crystal  space group  system  method  remark  result
FeNi(001) slab  I4_1/amd  12.4 Å film  PET-OMat-S (machine-learned potential)  -  specific surface energy 2.32 J m⁻²
Hf6PdAs2  P31m  Ta substituting for Hf (4-fold site), 1 in 18  rev-vdW-DF2  -  N(E) within ~0.4 eV of E_F 0.618 states/eV per atom
permingeatite (Cu3SbSe4)  -  Ga incorporated on the Cu sublattice (Ga_Cu) (site 2 of 2), 1 in 12  GGA-PBEsol  -  N(E) within ~0.4 eV of E_F 0.393 states/eV per atom
B8 AlP(10-10) slab  -  12.4 Å film  HSE12  doubtful  work function φ 6.01 eV
Al3HfPd4  R-3m  Nb incorporated on the Hf sublattice (Nb_Hf), 1 in 4  BEEF-vdW  -  substitution energy 1.32 eV
perovskite YTiO3  Pnma  Sc substituting for Y, 1 in 8  r2SCAN meta-GGA  -  a-axis length 5.683 Å; cell length b 7.579 Å; unit-cell edge length c 5.281 Å; average distance from the dopant site to its 8 nearest neighbors 2.372 Å; relative change in volume per atom -1.128 %
CNbTi(11-20) slab  R3m  6.2 Å film  AM05  doubtful: it includes the strain energy of another functional's geometry  specific surface energy 3.33 J m⁻²
O8Sn3Sr2(110) slab  C2/m  5.6 Å film  SevenNet-l3i5 (machine-learned potential)  -  specific surface energy 0.91 J m⁻²
ordered Cd0.6Zn0.4S(100) slab  C2  17.9 Å film  r2SCAN meta-GGA  -  E_vac − E_VBM 6.28 eV
OSSb2Se  C2/m  2D form, 1 layer  r²SCAN+D3(BJ)  -  conduction band minimum below the vacuum level 3.31 eV
BCdLiO3(110) slab  P-1  13.1 Å film  GAM  -  conduction band minimum below the vacuum level 2.52 eV
orthorhombic Ga2Se3  Imm2  Cd incorporated on the Ga sublattice (Cd_Ga), 1 in 18  DFT-LDA  -  substitution energy 0.59 eV
O4RuY(001) slab  P2_1/c  10.8 Å film  SCAN+rVV10  doubtful: it includes the strain energy of another functional's geometry  specific surface energy 1.38 J m⁻²
SrIr2Si2  I4/mmm  neutral Ir-on-Si antisite, 45-atom cell, from the pure elements  DFT-LDA  doubtful: it includes the strain energy of another functional's geometry  defect formation enthalpy ΔH_f 2.53 eV
ScHfTe4  P2/m  sheet, 1 layer  r2SCAN meta-GGA  doubtful: it includes the strain energy of another functional's geometry  enthalpy of formation -1.02 eV/atom
Ag2B2SSe3  C2  -  PET-MAD-S 1.6 (machine-learned potential)  -  enthalpy of formation -0.20 eV/atom